Computed values

Within B3LYP-D4/C-PCM, the third transition state in the aqueous cleavage of the Si-Si bond of SiH2(SiH3)-SiH3 (a cluster model of silicon) by OH⁻ (no further explicit waters, etchant at 1 mol/L, associative path; at this point: H transfer) is found to have an internuclear distance of the scissile Si–Si bond to the leaving group of 4.022 Å and an abs(ν_imag) of 1180 cm⁻¹.
Within r2SCAN+rVV10, the reaction O-H* + TiCl4 → O-TiCl3* + HCl (first ligand exchange) on hydroxylated monoclinic ZrO2(-111), with 2.3 terminal OH, 2.3 bridging OH and 2.3 H2O per nm² (1.33 nm² cell) (remark: not checked against measurements; includes a rearrangement of the surface; other bonds change too) is found to have a reactant adsorption energy (negative if bound) of -2.24 eV.
Within HSE06 on r2SCAN geometries, an In atom (with a share of the trapped electrons; neighbours O at 2.09, 2.15, 2.21 and 2.22 Å; nearest metal Ga at 2.62 Å; 3.38 Å from the defect) at an O vacancy holding one H (charge -1; as H on metal; the missing O was bonded to 2 In and 1 Ga; nearest metals In at 1.9 Å, In at 2.0 Å, Ga at 2.8 Å, In at 3.4 Å and In at 3.4 Å) in amorphous In-Ga-O with In:Ga = 2:1 (remark: such values missed their lab check, which had only other elements; a learned potential made the glass; it may ionize in a larger cell; metals trap two of the electrons, and in HSE06 such forms are almost never as stable as charge +1; includes a lasting rearrangement of the glass; the sign means little, as η is near 1) is found to have a ¹¹⁵In quadrupolar coupling constant C_Q of 232 MHz and an EFG asymmetry parameter η of 0.95.
a-In₂O₃:O_i was studied in DD-PBE0 (remark: a learned potential made the glass; not checked against measurements, and a related check on crystals missed), where its site-to-site standard deviation of the 0/-2 thermodynamic transition level equals 0.21 eV and its std. dev. among sites of the 0/-2 transition energy level w.r.t. the VBM equals 0.26 eV.
Within transition-state theory on r2SCAN+rVV10, the ligand transfer F* + Al(CH3)3 → CH3* + AlF(CH3)2, which hands CH3 to a top Al atom (originally bonded to 3 O and 3 F; already with 1 CH3 in place of as many F) on fluorinated α-Al2O3(0001), with 15.3 F per nm² (1.37 nm² cell) (remark: this method missed its lab check on barriers; a surface atom is also pulled from its site; other bonds change too; the products lie above the transition state) is found to have a base-10 logarithm of the forward rate constant in s⁻¹ at 150 °C, with the adsorbed state as the initial state of -12.2, a base-10 logarithm of the forward rate constant in s⁻¹ at 250 °C, with the adsorbed state as the initial state of -7.4 and a base-10 logarithm of the forward rate constant in s⁻¹ at 350 °C, with the adsorbed state as the initial state of -4.2.
Within harmonic transition-state theory on RPBE//rev-vdW-DF2, the reaction Ir(MeCp)(chd)* → Ir(cyclo[C(CH2)CHCHCHCH])(chd)* + H* on Ir(211) (chd: 1,3-cyclohexadiene) (remark: an adsorbate's ring lies on the surface, and has nearly left its metal) is found to have a log₁₀ of the forward rate constant kf (s⁻¹) at 200 °C of -1.2, a log₁₀ of the forward rate constant kf (s⁻¹) at 300 °C of 1.3 and a log₁₀ of the forward rate constant kf (s⁻¹) at 400 °C of 3.1.
solid Cd(C6H16N2)(hfac)2 (C6H16N2 has SMILES CCN(CC)CCN) (molecular crystal, space group Pbca, 8 formula units per primitive cell, an ordered model of a disordered crystal) was studied in r2SCAN-D4//rev-vdW-DF2 (remark: the same calculation in rev-vdW-DF2 missed its lab check on differences between like compounds), where its sublimation energy at 0 K without ZPE equals 154.7 kJ/mol, its sublimation enthalpy at 298 K, estimated as the static lattice energy magnitude minus 2RT equals 149.7 kJ/mol and its change in D4 dispersion energy on sublimation (static, gas minus crystal) equals 77.5 kJ/mol.
Within r2SCAN, an O atom (bonded to 1 In, 2 Ga and 1 Zn; 3.30 Å from the defect) at interstitial H (charge +1; as a hydroxyl; nearest metals Zn at 2.4 Å, Ga at 2.6 Å, In at 2.7 Å, Ga at 2.9 Å and Ga at 3.3 Å) in a-In–Ga–Zn–O with cation ratio In:Ga:Zn = 1:4:1 (remark: not checked against measurements; a learned potential made the glass; without the cell's charged background, about 0.2 eV higher per unit of positive charge; with the core hole its sign may differ) is found to have an initial-state chemical shift of the O 1s binding energy from its mean in the defect-free film of 0.38 eV and an initial-state ΔBE(O 1s) vs. the same atom without the defect of 0.04 eV.
An O atom (bonded to 1 Ga and 2 Zn; 3.73 Å from the defect) at an O vacancy with one H 2.3 Å away (charge -1; as H on metal; the missing O was bonded to 3 In and 1 Ga; the metals nearest to the vacant site are In at 1.9 Å, In at 1.9 Å, Ga at 2.1 Å, In at 2.6 Å and Ga at 3.6 Å) in non-crystalline InGaZnO₄ was studied in r2SCAN (remark: such values missed their lab check; a learned potential made the glass; it may ionize in a larger cell; metals trap two of the electrons, and in HSE06 such forms are almost never as stable as charge +1), where its oxygen-17 quadrupolar coupling C_Q equals 2.84 MHz and its EFG asymmetry parameter η equals 0.82.
The lithium–aluminum complex (Li_Ga–Al_Ga) in β-gallia (charge +1, spin 3/2, on the Ga site with 4 O at a mean 1.84 Å and the Ga site with 6 O at a mean 2.00 Å, about C1 symmetry, nucleus: Al with 6 O at 1.87 to 2.02 Å, part of the defect, 1.94 Å from the atom with the most spin) was studied in PBEsol on HSE06 geometries (remark: the ground state is unsure; the sign means little, as η is near 1), where its ²⁷Al nuclear quadrupole coupling constant (NQCC) equals 3.17 MHz.
Cl₂ on bare wurtzite-structured ZnO(10-10) (associative (non-dissociative) adsorption at 0.75 nm⁻²) was studied in rev-vdW-DF2//r2SCAN+rVV10 (remark: not checked against measurements; at best metastable, as a reacted form is lower in r2SCAN+rVV10), where its E_slab+ads − E_slab − E_ads,free equals -0.78 eV.
Within r2SCAN+rVV10, antipolar orthorhombic (Pbca) ZrO2 with La on 6.25% of the cation sites and Ta on 6.25% of the cation sites (clamped to the polar phase's (001) plane at +2% biaxial strain, in its own lowest orientation, one quasi-random Zr28La2Ta2O64 cell) (remark: not checked against measurements) is found to have a calculated band-gap energy (counting any defect levels) of 3.88 eV.
Within HSE06, the selenium–nitrogen complex (Se_Si–N_Si) in elemental silicon (charge 0, spin 1/2, about C3v symmetry, nucleus: Si with 4 Si at 2.36 Å, 4.45 Å from the atom with the most spin, mean of 3 alike) (remark: the cell is far too small for this state; sensitive to the k-mesh; the isotropic part lacks core polarization) is found to have a ²⁹Si isotropic hyperfine coupling constant of -14.8 MHz and an anisotropic part b of the silicon-29 hyperfine interaction (where A∥ = a + 2b) of 0.06 MHz.
Dissolved Sn in Mo2C (space group Pbcn) (rich limits set by the pure elements or spontaneous vacancies, ignoring other compounds) was studied in RPBE on r2SCAN geometries (remark: not checked against measurements), where its equilibrium activation energy for diffusion by the interstitial mechanism, relative to its most stable site (Mo-rich limit) equals 5.12 eV and its equilibrium activation energy for diffusion by the interstitial mechanism, relative to its most stable site (C-rich limit) equals 5.39 eV.
Within r2SCAN, Sb interstitial in a-Si₃N₄ (lowest-energy site per supercell, averaged over supercells) (remark: not checked against measurements; a learned potential made the glass; the guest binds to a flaw of the glass in some cells; charge or spin leaves the guest in some cells) is found to have a (0/1-) acceptor level above the valence band of 1.82 eV.
Within harmonic transition-state theory on rev-vdW-DF2, the reaction NiCp(NO)* → Ni(cyclo[CCHCHCHCH])(NO)* + H* on Si-terminated NiSi2(111) precovered with 7.8 H per nm² (lateral cell area: 1.15 nm²) (remark: this method missed its lab check on clean surfaces' barriers; the surface itself rearranges; the layer rearranges into a higher form than its reference, and a lower one may exist; may be too fast, as any rise to the separated fragments isn't counted) is found to have a log10 of the reactive sticking coefficient at 300 °C, neglecting site blocking by the layer of -12.2.